Relaxed structures from a DFT study of Ca at the Σ3 (110) twist grain boundary in bcc Mo

They can include metastable forms and reference structures, such as a clean host or a free molecule. Learned potentials proposed many of the starting structures, and made any amorphous part.

A periodic cell (1 Ca and 155 Mo atoms), relaxed in r2SCAN with the first 24 atoms held:
156
Lattice="7.7178 5.4573 0 -7.7178 5.4573 0 -1.2939 -1.0299 29.1011" pbc="T T T"
Mo -3.859 4.106 0.008
Mo 3.859 4.106 0.008
Mo -3.859 6.834 0.008
Mo 3.859 6.834 0.008
Mo -1.278 2.285 0.075
Mo 1.276 3.164 0.08
Mo -1.278 5.014 0.075
Mo 6.44 5.014 0.075
Mo -6.442 5.892 0.08
Mo 1.276 5.893 0.08
Mo -1.278 7.742 0.075
Mo 1.276 8.621 0.08
Mo -3.873 1.317 26.81
Mo 1.288 2.204 26.816
Mo -3.873 4.046 26.81
Mo 3.845 4.046 26.81
Mo -6.43 4.932 26.816
Mo 1.288 4.933 26.816
Mo -3.873 6.774 26.81
Mo 1.288 7.661 26.816
Mo -1.293 0.379 26.88
Mo -1.293 3.108 26.88
Mo -1.293 5.836 26.88
Mo -1.293 8.565 26.88
Mo -0.001 1.367 2.283
Mo 2.573 2.281 2.267
Mo -2.575 3.185 2.271
Mo -0.001 4.095 2.281
Mo -5.144 5.01 2.27
Mo 2.573 5.01 2.271
Mo -2.575 5.914 2.267
Mo 5.142 5.913 2.267
Mo -0.001 6.823 2.283
Mo 2.574 7.739 2.267
Mo -2.575 8.642 2.27
Mo -0.001 9.552 2.282
Mo -1.292 2.284 4.489
Mo 1.284 3.19 4.494
Mo -3.861 4.102 4.486
Mo 3.855 4.101 4.486
Mo -1.291 5.014 4.495
Mo 6.428 5.016 4.494
Mo -6.432 5.919 4.491
Mo 1.286 5.919 4.489
Mo -3.862 6.83 4.489
Mo 3.856 6.83 4.49
Mo -1.291 7.741 4.492
Mo 1.284 8.645 4.493
Mo -0.004 1.382 6.723
Mo 2.573 2.285 6.721
Mo -2.579 3.2 6.721
Mo -0.005 4.106 6.71
Mo -5.148 5.014 6.718
Mo 2.569 5.013 6.723
Mo -2.582 5.927 6.719
Mo 5.138 5.927 6.716
Mo -0.007 6.83 6.723
Mo 2.57 7.743 6.718
Mo -2.579 8.657 6.716
Mo -0.005 9.563 6.713
Mo -1.293 2.299 8.947
Mo -3.872 4.103 8.944
Mo 3.858 4.118 8.944
Mo 6.424 5.025 8.941
Mo -6.441 5.919 8.932
Mo 1.278 5.925 8.946
Mo -3.866 6.841 8.941
Mo 3.851 6.84 8.945
Mo -1.291 7.761 8.934
Mo 1.28 8.654 8.939
Mo 1.283 3.201 8.955
Mo -1.298 5.023 8.957
Mo 2.534 2.312 11.12
Mo -2.552 5.917 11.12
Mo -0.009 9.574 11.136
Mo -0.011 1.392 11.16
Mo -2.588 3.195 11.178
Mo -0.007 4.117 11.173
Mo -5.161 5.02 11.168
Mo 2.571 5.034 11.177
Mo 5.145 5.947 11.161
Mo -0.006 6.846 11.161
Mo 2.556 7.741 11.164
Mo -2.576 8.668 11.172
Mo -1.28 2.328 13.384
Mo 1.268 3.22 13.389
Mo 3.841 4.192 13.434
Mo -1.281 5.038 13.385
Mo 6.444 5.075 13.374
Mo -6.524 5.886 13.379
Mo 1.264 5.926 13.388
Mo 3.851 6.823 13.444
Mo -1.204 7.831 13.383
Mo 1.261 8.639 13.383
Mo -3.861 3.993 13.452
Ca -3.867 6.816 13.476
Mo -0.016 1.308 15.694
Mo -0.01 4.03 15.708
Mo 5.128 4.92 15.741
Mo 0 6.749 15.699
Mo -0.006 9.488 15.7
Mo -2.585 2.18 15.759
Mo -5.148 3.072 15.758
Mo 2.558 3.093 15.779
Mo -2.582 4.899 15.769
Mo -5.179 5.785 15.812
Mo 2.567 5.814 15.766
Mo -2.553 7.665 15.813
Mo -6.44 4.926 17.946
Mo -1.295 8.553 17.942
Mo -1.292 0.368 17.956
Mo 1.27 2.204 17.967
Mo -1.291 3.095 17.962
Mo -3.859 4 17.973
Mo 3.846 4.015 17.972
Mo 1.276 4.926 17.963
Mo -1.286 5.817 17.967
Mo -3.864 6.735 17.978
Mo 3.854 6.735 17.969
Mo 1.276 7.652 17.957
Mo -0.007 1.282 20.168
Mo -2.576 2.197 20.18
Mo -5.155 3.104 20.174
Mo 2.563 3.104 20.18
Mo -0.008 4.015 20.176
Mo -2.576 4.925 20.181
Mo 5.143 4.924 20.174
Mo -5.151 5.832 20.175
Mo 2.565 5.832 20.179
Mo -0.01 6.749 20.168
Mo -2.578 7.655 20.176
Mo -0.007 9.473 20.182
Mo -1.294 0.383 22.412
Mo -3.864 1.293 22.401
Mo 1.276 2.196 22.404
Mo -1.292 3.108 22.409
Mo -3.866 4.022 22.404
Mo 3.854 4.022 22.404
Mo -6.443 4.926 22.4
Mo 1.276 4.928 22.402
Mo -1.293 5.84 22.41
Mo -3.864 6.751 22.403
Mo 1.278 7.652 22.406
Mo -1.291 8.567 22.407
Mo -0.009 1.297 24.621
Mo -2.578 2.202 24.624
Mo -5.154 3.117 24.609
Mo 2.564 3.116 24.61
Mo -7.726 4.027 24.622
Mo -0.009 4.027 24.623
Mo -2.577 4.93 24.621
Mo 5.14 4.929 24.62
Mo -5.153 5.845 24.613
Mo 2.565 5.844 24.612
Mo -0.009 6.756 24.621
Mo -2.578 7.659 24.624

A periodic cell (1 Ca and 155 Mo atoms), relaxed in r2SCAN with the first 24 atoms held:
156
Lattice="7.7178 5.4573 0 -7.7178 5.4573 0 -1.2939 -1.0299 29.1011" pbc="T T T"
Mo -3.859 4.106 0.008
Mo 3.859 4.106 0.008
Mo -3.859 6.834 0.008
Mo 3.859 6.834 0.008
Mo -1.278 2.285 0.075
Mo 1.276 3.164 0.08
Mo -1.278 5.014 0.075
Mo 6.44 5.014 0.075
Mo -6.442 5.892 0.08
Mo 1.276 5.893 0.08
Mo -1.278 7.742 0.075
Mo 1.276 8.621 0.08
Mo -3.873 1.317 26.81
Mo 1.288 2.204 26.816
Mo -3.873 4.046 26.81
Mo 3.845 4.046 26.81
Mo -6.43 4.932 26.816
Mo 1.288 4.933 26.816
Mo -3.873 6.774 26.81
Mo 1.288 7.661 26.816
Mo -1.293 0.379 26.88
Mo -1.293 3.108 26.88
Mo -1.293 5.836 26.88
Mo -1.293 8.565 26.88
Mo 0 1.363 2.284
Mo 2.574 2.277 2.268
Mo -2.575 3.183 2.27
Mo -0.001 4.091 2.281
Mo -5.143 5.005 2.27
Mo 2.575 5.007 2.269
Mo -2.572 5.912 2.262
Mo 5.144 5.912 2.268
Mo 0 6.82 2.284
Mo 2.572 7.734 2.263
Mo -2.575 8.638 2.269
Mo 0 9.55 2.282
Mo -1.287 2.278 4.495
Mo 1.287 3.184 4.492
Mo -3.86 4.095 4.475
Mo 3.858 4.095 4.483
Mo -1.29 5.005 4.497
Mo 6.428 5.006 4.493
Mo -6.433 5.913 4.495
Mo 1.288 5.913 4.491
Mo -3.863 6.819 4.491
Mo 3.861 6.828 4.492
Mo -1.29 7.734 4.492
Mo 1.288 8.642 4.496
Mo -0.002 1.368 6.715
Mo 2.578 2.287 6.71
Mo -2.574 3.188 6.736
Mo 0.005 4.106 6.713
Mo -5.147 5.004 6.737
Mo 2.574 5.007 6.718
Mo -2.58 5.912 6.724
Mo 5.136 5.905 6.708
Mo -0.002 6.825 6.72
Mo 2.576 7.737 6.726
Mo -2.578 8.643 6.716
Mo -0.008 9.544 6.712
Mo -1.328 2.302 8.883
Mo 1.294 3.202 8.946
Mo 3.857 4.098 8.934
Mo 6.417 4.994 8.947
Mo -6.396 5.894 8.883
Mo 1.294 5.927 8.944
Mo -1.298 7.725 8.944
Mo -3.862 4.098 8.965
Mo -1.289 5.02 8.955
Mo -3.856 6.826 8.954
Mo 3.851 6.827 8.953
Mo 1.284 8.634 8.954
Ca -0.002 1.371 11.171
Mo 2.643 2.315 11.185
Mo -2.586 3.192 11.189
Mo -0.011 4.173 11.177
Mo -5.139 5.006 11.19
Mo 2.584 5.028 11.188
Mo -2.582 5.918 11.189
Mo 5.072 5.884 11.185
Mo -0.003 6.831 11.172
Mo 2.576 7.737 11.191
Mo -2.59 8.629 11.187
Mo 0.006 9.485 11.176
Mo 1.279 3.181 13.393
Mo -1.273 5.042 13.385
Mo 6.432 5.034 13.389
Mo 1.283 5.918 13.407
Mo -1.289 7.753 13.401
Mo 1.268 8.629 13.391
Mo -1.329 2.315 13.471
Mo -3.864 4.085 13.464
Mo 3.854 4.084 13.485
Mo -6.398 5.91 13.473
Mo -3.852 6.814 13.463
Mo 3.846 6.813 13.463
Mo -0.005 1.312 15.711
Mo -0.003 4.041 15.705
Mo -2.578 4.935 15.75
Mo -0.006 6.769 15.699
Mo -0.007 9.498 15.703
Mo -2.599 2.217 15.773
Mo -5.152 3.096 15.76
Mo 2.571 3.094 15.761
Mo 5.135 4.939 15.754
Mo -5.132 5.814 15.777
Mo 2.576 5.824 15.775
Mo -2.589 7.669 15.767
Mo -1.295 0.386 17.957
Mo 1.282 2.207 17.956
Mo -1.29 3.113 17.96
Mo -3.864 4.022 17.969
Mo 3.855 4.022 17.968
Mo -6.441 4.939 17.96
Mo 1.277 4.936 17.957
Mo -1.29 5.841 17.957
Mo 3.85 6.749 17.974
Mo -3.859 6.752 17.973
Mo 1.277 7.667 17.957
Mo -1.289 8.571 17.957
Mo -0.008 1.297 20.171
Mo -2.575 2.211 20.178
Mo -5.153 3.115 20.176
Mo 2.565 3.114 20.177
Mo -0.006 4.027 20.17
Mo -2.575 4.938 20.177
Mo 5.142 4.937 20.178
Mo -5.153 5.842 20.177
Mo 2.565 5.843 20.175
Mo -0.007 6.755 20.171
Mo -2.576 7.667 20.176
Mo -0.008 9.483 20.17
Mo -1.292 0.388 22.409
Mo -3.864 1.301 22.403
Mo 1.277 2.205 22.402
Mo -1.292 3.117 22.409
Mo -3.863 4.03 22.404
Mo 3.854 4.03 22.402
Mo -6.441 4.933 22.403
Mo 1.276 4.934 22.403
Mo -1.292 5.846 22.408
Mo -3.864 6.758 22.403
Mo 1.277 7.662 22.402
Mo -1.292 8.574 22.409
Mo -0.008 1.302 24.622
Mo -2.576 2.205 24.622
Mo -5.153 3.12 24.61
Mo 2.564 3.12 24.61
Mo -7.726 4.031 24.622
Mo -0.009 4.031 24.622
Mo -2.577 4.934 24.622
Mo 5.141 4.934 24.622
Mo -5.153 5.849 24.61
Mo 2.565 5.849 24.61
Mo -0.008 6.76 24.622
Mo -2.577 7.663 24.622

A slab (1 Ca and 155 Mo atoms), relaxed in r2SCAN with the first 24 atoms held:
156
Lattice="7.7178 5.4573 0 -7.7178 5.4573 0 0 0 39.62" pbc="T T F"
Mo 1.286 2.173 17.513
Mo -3.873 4.019 17.513
Mo 3.845 4.019 17.513
Mo -6.432 4.901 17.513
Mo 1.286 4.902 17.513
Mo -3.873 6.747 17.513
Mo 3.845 6.748 17.513
Mo 1.286 7.63 17.513
Mo -1.294 3.096 17.575
Mo -1.294 5.824 17.575
Mo 6.424 5.825 17.575
Mo -1.294 8.553 17.575
Mo 2.565 3.096 19.814
Mo -5.153 5.824 19.814
Mo 2.565 5.825 19.814
Mo 2.565 8.553 19.814
Mo -0.017 2.171 19.882
Mo -2.57 4.021 19.882
Mo 5.148 4.021 19.882
Mo -0.017 4.9 19.882
Mo -2.57 6.75 19.882
Mo 5.148 6.75 19.882
Mo -0.017 7.628 19.882
Mo -0.017 10.357 19.882
Mo -0.008 1.279 6.5
Mo -2.58 2.186 6.5
Mo 2.565 3.097 6.501
Mo -0.008 4.008 6.5
Mo -2.58 4.914 6.5
Mo 5.138 4.914 6.5
Mo -5.153 5.825 6.501
Mo 2.565 5.825 6.501
Mo -0.008 6.736 6.5
Mo -2.58 7.643 6.5
Mo 2.565 8.554 6.501
Mo -0.008 9.465 6.5
Mo 1.279 2.187 8.619
Mo -1.294 3.097 8.621
Mo -3.866 4.006 8.619
Mo 3.852 4.006 8.619
Mo -6.439 4.916 8.619
Mo 1.279 4.916 8.619
Mo -1.294 5.825 8.621
Mo 6.424 5.825 8.621
Mo -3.866 6.735 8.619
Mo 3.852 6.735 8.619
Mo 1.279 7.644 8.619
Mo -1.294 8.554 8.621
Mo -0.009 1.277 10.858
Mo -2.579 2.187 10.858
Mo 2.565 3.097 10.859
Mo -0.009 4.006 10.858
Mo -2.579 4.916 10.858
Mo 5.139 4.916 10.858
Mo -5.153 5.825 10.859
Mo 2.565 5.825 10.859
Mo -0.009 6.734 10.858
Mo -2.579 7.645 10.858
Mo 2.565 8.554 10.859
Mo -0.009 9.463 10.858
Mo 1.277 2.184 13.091
Mo -1.294 3.096 13.097
Mo -3.865 4.009 13.09
Mo 3.853 4.009 13.09
Mo -6.44 4.912 13.091
Mo 1.277 4.912 13.091
Mo -1.294 5.825 13.097
Mo 6.424 5.825 13.097
Mo -3.865 6.738 13.091
Mo 3.853 6.737 13.091
Mo 1.277 7.641 13.091
Mo -1.294 8.554 13.097
Mo -0.009 1.279 15.316
Mo -2.578 2.184 15.316
Mo 2.565 3.096 15.305
Mo -0.009 4.008 15.316
Mo -2.578 4.913 15.316
Mo 5.139 4.913 15.316
Mo -5.152 5.825 15.305
Mo 2.565 5.825 15.304
Mo -0.009 6.736 15.316
Mo -2.578 7.641 15.316
Mo 2.565 8.553 15.305
Mo -0.009 9.465 15.316
Mo 1.281 1.279 22.078
Mo -1.293 3.096 22.086
Mo 1.281 4.007 22.079
Mo -3.867 4.912 22.075
Mo 3.85 4.914 22.075
Mo -1.294 5.825 22.091
Mo 6.424 5.824 22.093
Mo 1.281 6.737 22.077
Mo -3.868 7.642 22.08
Mo 3.85 7.642 22.079
Mo -1.294 8.552 22.086
Mo 1.282 9.466 22.079
Mo -0.004 2.184 24.307
Mo 2.567 3.099 24.295
Mo -2.581 4.008 24.307
Mo 5.137 4.008 24.309
Mo -0.006 4.91 24.304
Mo -5.153 5.825 24.301
Mo 2.565 5.824 24.301
Mo -2.582 6.735 24.304
Mo 5.139 6.739 24.304
Mo -0.004 7.641 24.307
Mo 2.567 8.555 24.298
Mo -0.007 10.367 24.301
Mo 1.281 1.276 26.523
Mo -1.295 3.098 26.543
Mo 1.279 4.001 26.539
Mo -3.864 4.914 26.543
Mo 3.851 4.917 26.529
Mo -1.295 5.822 26.536
Mo 6.429 5.83 26.537
Mo 1.281 6.734 26.531
Mo -3.871 7.639 26.536
Mo 3.853 7.647 26.536
Mo -1.294 8.552 26.53
Mo 1.284 9.465 26.539
Mo 5.139 4.006 28.744
Mo -0.011 2.189 28.781
Mo 2.561 3.09 28.752
Mo -2.578 4.006 28.779
Mo -0.013 4.918 28.762
Mo -5.147 5.821 28.779
Mo 2.569 5.832 28.758
Mo -2.576 6.729 28.767
Mo 5.136 6.74 28.767
Mo -0.009 7.635 28.76
Mo 2.573 8.55 28.761
Mo -0.001 10.378 28.754
Mo 1.28 1.276 31.016
Mo -1.289 3.103 31.029
Mo 1.291 4.021 30.988
Mo -3.869 4.907 31.031
Mo 3.844 4.909 30.969
Mo -1.309 5.799 31.038
Mo 6.418 5.811 30.99
Mo 1.28 6.734 30.961
Mo -3.858 7.657 30.989
Mo 3.87 7.669 31.039
Mo -1.284 8.559 30.968
Mo 1.27 9.447 30.988
Mo 0.008 2.186 33.121
Mo 2.579 3.123 33.11
Mo 5.139 4.006 33.146
Mo 0.15 4.961 33.085
Mo -5.164 5.824 33.121
Mo 5.173 6.608 33.072
Mo -2.612 6.861 33.072
Mo 2.411 8.505 33.085
Mo -0.018 10.343 33.11
Mo 2.588 5.809 33.167
Mo -0.026 7.656 33.167
Ca -2.58 4.005 34.334

A slab (1 Ca and 156 Mo atoms), relaxed in r2SCAN with the first 24 atoms held:
157
Lattice="7.7178 5.4573 0 -7.7178 5.4573 0 0 0 39.62" pbc="T T F"
Mo 1.286 2.173 17.513
Mo -3.873 4.019 17.513
Mo 3.845 4.019 17.513
Mo -6.432 4.901 17.513
Mo 1.286 4.902 17.513
Mo -3.873 6.747 17.513
Mo 3.845 6.748 17.513
Mo 1.286 7.63 17.513
Mo -1.294 3.096 17.575
Mo -1.294 5.824 17.575
Mo 6.424 5.825 17.575
Mo -1.294 8.553 17.575
Mo 2.565 3.096 19.814
Mo -5.153 5.824 19.814
Mo 2.565 5.825 19.814
Mo 2.565 8.553 19.814
Mo -0.017 2.171 19.882
Mo -2.57 4.021 19.882
Mo 5.148 4.021 19.882
Mo -0.017 4.9 19.882
Mo -2.57 6.75 19.882
Mo 5.148 6.75 19.882
Mo -0.017 7.628 19.882
Mo -0.017 10.357 19.882
Ca -1.299 5.821 3.972
Mo -0.003 1.275 6.481
Mo -2.567 2.183 6.483
Mo 2.563 3.095 6.469
Mo -0.005 4.008 6.473
Mo -2.592 4.902 6.525
Mo 5.129 4.916 6.48
Mo -5.146 5.835 6.481
Mo 2.556 5.811 6.481
Mo -0.001 6.745 6.523
Mo -2.583 7.638 6.474
Mo 2.562 8.551 6.506
Mo -0.023 9.461 6.483
Mo 1.276 2.185 8.618
Mo -1.292 3.081 8.632
Mo -3.873 4.002 8.628
Mo 3.85 4.003 8.617
Mo -6.444 4.918 8.62
Mo 1.29 4.905 8.628
Mo -1.295 5.823 8.643
Mo 6.422 5.823 8.621
Mo -3.881 6.741 8.628
Mo 3.854 6.729 8.62
Mo 1.281 7.644 8.628
Mo -1.298 8.565 8.632
Mo -0.009 1.273 10.861
Mo -2.579 2.185 10.856
Mo 2.564 3.095 10.865
Mo -0.008 4.001 10.862
Mo -2.58 4.915 10.859
Mo 5.136 4.917 10.861
Mo -5.154 5.825 10.856
Mo 2.565 5.822 10.857
Mo -0.01 6.731 10.859
Mo -2.582 7.646 10.861
Mo 2.564 8.552 10.859
Mo -0.011 9.462 10.856
Mo 1.277 2.181 13.09
Mo -1.294 3.095 13.097
Mo -3.865 4.008 13.09
Mo 3.851 4.008 13.09
Mo -6.441 4.91 13.093
Mo 1.275 4.912 13.091
Mo -1.295 5.824 13.097
Mo 6.423 5.823 13.095
Mo -3.864 6.735 13.091
Mo 3.852 6.737 13.093
Mo 1.276 7.639 13.09
Mo -1.295 8.552 13.097
Mo -0.009 1.279 15.316
Mo -2.579 2.183 15.315
Mo 2.565 3.095 15.304
Mo -0.009 4.007 15.315
Mo -2.579 4.912 15.316
Mo 5.139 4.912 15.316
Mo -5.153 5.824 15.304
Mo 2.565 5.824 15.304
Mo -0.01 6.736 15.316
Mo -2.579 7.641 15.314
Mo 2.565 8.553 15.306
Mo -0.009 9.465 15.315
Mo 1.281 1.279 22.078
Mo -1.294 3.096 22.089
Mo 1.281 4.008 22.078
Mo -3.868 4.913 22.077
Mo 3.85 4.913 22.078
Mo -1.294 5.825 22.089
Mo 6.424 5.825 22.089
Mo 1.281 6.737 22.078
Mo -3.868 7.641 22.077
Mo 3.849 7.641 22.078
Mo -1.294 8.553 22.089
Mo 1.281 9.465 22.078
Mo -0.006 2.184 24.305
Mo 2.565 3.096 24.298
Mo -2.581 4.008 24.305
Mo 5.136 4.008 24.305
Mo -0.006 4.912 24.305
Mo -5.152 5.825 24.298
Mo 2.565 5.825 24.299
Mo -2.581 6.737 24.305
Mo 5.136 6.737 24.305
Mo -0.006 7.641 24.305
Mo 2.565 8.553 24.299
Mo -0.006 10.37 24.305
Mo 1.281 1.276 26.534
Mo -1.293 3.096 26.534
Mo 1.281 4.005 26.534
Mo -3.868 4.916 26.534
Mo 3.85 4.916 26.534
Mo -1.294 5.825 26.534
Mo 6.424 5.825 26.534
Mo 1.281 6.733 26.534
Mo -3.868 7.645 26.534
Mo 3.85 7.645 26.534
Mo -1.294 8.553 26.534
Mo 1.281 9.462 26.534
Mo -0.008 2.186 28.764
Mo 2.565 3.096 28.762
Mo -2.579 4.006 28.764
Mo 5.138 4.006 28.764
Mo -0.008 4.915 28.764
Mo -5.152 5.825 28.762
Mo 2.565 5.825 28.762
Mo -2.579 6.735 28.764
Mo 5.138 6.735 28.764
Mo -0.008 7.643 28.764
Mo 2.565 8.553 28.762
Mo -0.008 10.372 28.764
Mo 1.279 1.277 31.006
Mo -1.294 3.096 31.005
Mo 1.279 4.006 31.006
Mo -3.866 4.915 31.006
Mo 3.852 4.915 31.006
Mo -1.294 5.825 31.005
Mo 6.424 5.825 31.005
Mo 1.279 6.734 31.006
Mo -3.866 7.644 31.006
Mo 3.852 7.644 31.006
Mo -1.294 8.553 31.005
Mo 1.279 9.463 31.006
Mo -0.007 2.186 33.132
Mo 2.565 3.096 33.133
Mo -2.58 4.006 33.132
Mo 5.138 4.006 33.132
Mo -0.007 4.914 33.132
Mo -5.152 5.825 33.133
Mo 2.565 5.825 33.133
Mo -2.58 6.735 33.132
Mo 5.138 6.735 33.132
Mo -0.007 7.643 33.132
Mo 2.565 8.553 33.133
Mo -0.007 10.372 33.132

A slab (1 Ca and 156 Mo atoms), relaxed in r2SCAN with the first 24 atoms held:
157
Lattice="7.7178 5.4573 0 -7.7178 5.4573 0 0 0 39.62" pbc="T T F"
Mo 1.286 2.173 17.513
Mo -3.873 4.019 17.513
Mo 3.845 4.019 17.513
Mo -6.432 4.901 17.513
Mo 1.286 4.902 17.513
Mo -3.873 6.747 17.513
Mo 3.845 6.748 17.513
Mo 1.286 7.63 17.513
Mo -1.294 3.096 17.575
Mo -1.294 5.824 17.575
Mo 6.424 5.825 17.575
Mo -1.294 8.553 17.575
Mo 2.565 3.096 19.814
Mo -5.153 5.824 19.814
Mo 2.565 5.825 19.814
Mo 2.565 8.553 19.814
Mo -0.017 2.171 19.882
Mo -2.57 4.021 19.882
Mo 5.148 4.021 19.882
Mo -0.017 4.9 19.882
Mo -2.57 6.75 19.882
Mo 5.148 6.75 19.882
Mo -0.017 7.628 19.882
Mo -0.017 10.357 19.882
Mo -0.008 1.278 6.5
Mo -2.579 2.185 6.5
Mo 2.565 3.096 6.501
Mo -0.008 4.007 6.5
Mo -2.579 4.914 6.5
Mo 5.138 4.913 6.5
Mo -5.152 5.825 6.501
Mo 2.565 5.824 6.501
Mo -0.008 6.736 6.5
Mo -2.579 7.642 6.5
Mo 2.565 8.553 6.501
Mo -0.008 9.464 6.5
Mo 1.279 2.186 8.619
Mo -1.293 3.096 8.621
Mo -3.866 4.005 8.619
Mo 3.852 4.005 8.619
Mo -6.439 4.915 8.619
Mo 1.279 4.915 8.619
Mo -1.293 5.825 8.621
Mo 6.424 5.824 8.621
Mo -3.866 6.734 8.619
Mo 3.852 6.734 8.619
Mo 1.279 7.644 8.619
Mo -1.293 8.553 8.621
Mo -0.008 1.276 10.858
Mo -2.579 2.187 10.858
Mo 2.565 3.096 10.859
Mo -0.008 4.005 10.858
Mo -2.579 4.915 10.858
Mo 5.139 4.915 10.858
Mo -5.152 5.825 10.859
Mo 2.565 5.825 10.859
Mo -0.008 6.734 10.858
Mo -2.579 7.644 10.858
Mo 2.565 8.553 10.859
Mo -0.008 9.462 10.858
Mo 1.278 2.183 13.091
Mo -1.293 3.096 13.097
Mo -3.864 4.008 13.091
Mo 3.853 4.008 13.091
Mo -6.44 4.912 13.091
Mo 1.277 4.912 13.091
Mo -1.293 5.825 13.097
Mo 6.424 5.825 13.097
Mo -3.864 6.737 13.091
Mo 3.853 6.737 13.091
Mo 1.277 7.641 13.091
Mo -1.293 8.553 13.097
Mo -0.009 1.279 15.316
Mo -2.578 2.184 15.316
Mo 2.566 3.096 15.305
Mo -0.009 4.008 15.316
Mo -2.578 4.913 15.316
Mo 5.14 4.913 15.316
Mo -5.152 5.825 15.305
Mo 2.565 5.825 15.305
Mo -0.009 6.736 15.316
Mo -2.578 7.641 15.316
Mo 2.565 8.553 15.305
Mo -0.009 9.465 15.316
Mo 1.281 1.279 22.078
Mo -1.293 3.096 22.089
Mo 1.281 4.008 22.077
Mo -3.868 4.913 22.078
Mo 3.85 4.912 22.078
Mo -1.293 5.825 22.088
Mo 6.424 5.825 22.089
Mo 1.281 6.737 22.078
Mo -3.868 7.641 22.077
Mo 3.85 7.641 22.077
Mo -1.294 8.553 22.09
Mo 1.281 9.465 22.077
Mo -0.006 2.184 24.304
Mo 2.565 3.096 24.3
Mo -2.581 4.008 24.305
Mo 5.136 4.008 24.305
Mo -0.006 4.912 24.306
Mo -5.152 5.825 24.299
Mo 2.566 5.825 24.299
Mo -2.581 6.737 24.306
Mo 5.137 6.737 24.306
Mo -0.006 7.641 24.306
Mo 2.566 8.553 24.3
Mo -0.006 10.37 24.306
Mo 1.282 1.275 26.537
Mo -1.295 3.096 26.537
Mo 1.28 4.003 26.534
Mo -3.868 4.916 26.535
Mo 3.85 4.916 26.537
Mo -1.294 5.824 26.535
Mo 6.425 5.826 26.534
Mo 1.28 6.732 26.536
Mo -3.867 7.644 26.535
Mo 3.85 7.645 26.535
Mo -1.293 8.554 26.536
Mo 1.282 9.462 26.535
Mo -0.007 2.186 28.766
Mo 2.566 3.096 28.767
Mo -2.579 4.006 28.765
Mo 5.139 4.008 28.764
Mo -0.008 4.915 28.769
Mo -5.152 5.823 28.764
Mo 2.564 5.822 28.762
Mo -2.578 6.737 28.763
Mo 5.137 6.734 28.768
Mo -0.008 7.643 28.761
Mo 2.564 8.55 28.762
Mo -0.008 10.371 28.768
Mo 1.275 1.279 31
Mo -1.29 3.094 31
Mo 1.282 4.01 31.007
Mo -3.866 4.915 30.989
Mo 3.852 4.915 31.009
Mo -1.281 5.833 30.998
Mo 6.421 5.82 31.007
Mo 1.28 6.734 31.008
Mo 3.85 7.63 30.998
Mo -3.864 7.656 30.998
Mo -1.294 8.553 31.008
Mo 1.268 9.454 30.999
Mo -0.007 2.185 33.126
Mo -2.568 3.995 33.109
Mo 5.147 4.01 33.15
Mo -5.163 5.834 33.111
Mo 2.579 3.096 33.157
Mo -0.013 4.928 33.159
Mo 2.556 5.821 33.151
Mo -2.579 6.735 33.164
Mo 5.123 6.734 33.157
Mo -0.007 7.643 33.16
Mo 2.564 8.554 33.165
Mo -0.001 10.359 33.16
Ca -3.857 4.909 35.663
